DFT results

Within PW91, C15 TaV2 [Fd-3m] is found to have a D(E) averaged from about 0.2 eV below to about 0.2 eV above EF of 1.361 states/eV per atom.